Calculated properties

Within HSE06@PBE, a two-dimensional crystal of HfSSe (P3m1) (2 ML) is found to have a calculated bandgap of 1.4 eV.